Au<sub>2</sub>MnRhS<sub>4</sub> in #13, superlattice, 2/2 stacking; AM05; density of states within about 0.4 eV of the Fermi level 0.474 states/eV per atom; spin polarisation near the Fermi level -61.37 %; largest spin moment on one atom 2.018 μB
AlAu<sub>2</sub>Hf<sub>4</sub>In in #123, superlattice, 1/1 stacking; r2SCAN; density of states within about 0.4 eV of the Fermi level 0.781 states/eV per atom
InRu<sub>2</sub>Ta in #225; r2SCAN; density of states within about 0.4 eV of the Fermi level 0.239 states/eV per atom
BaCuSi2 in Cmcm; LDA; density of states within about 0.4 eV of the Fermi level 0.455 states/eV per atom
CCoIr<sub>2</sub>Mg in #123; PBEsol; density of states within about 0.4 eV of the Fermi level 0.623 states/eV per atom; spin polarisation near the Fermi level -5.90 %
LuScNAs in P2/m, 1 + 1 superlattice; r2SCAN; density of states within about 0.4 eV of the Fermi level 0.182 states/eV per atom
SrCaMg2Cu4 in P4/mmm, 1 + 1 superlattice; SCAN+rVV10; density of states within about 0.4 eV of the Fermi level 0.418 states/eV per atom
HfZrTiAlN in Amm2, 1 + 1 superlattice; vdW-DF3-opt2; density of states within about 0.4 eV of the Fermi level 0.584 states/eV per atom
CaCu<sub>2</sub>Mg in #123; PBEsol+D3; density of states within about 0.4 eV of the Fermi level 0.440 states/eV per atom
AuLaNi<sub>2</sub>Y in #38, superlattice, 3/3 stacking; PBEsol; density of states within about 0.4 eV of the Fermi level 0.730 states/eV per atom
CaCoSn in P4/nmm; v2-sregTM; density of states within about 0.4 eV of the Fermi level 0.758 states/eV per atom; spin polarisation near the Fermi level -0.39 %; largest spin moment on one atom 0.791 μB
AlCaGePd in #160; LDA; density of states within about 0.4 eV of the Fermi level 0.458 states/eV per atom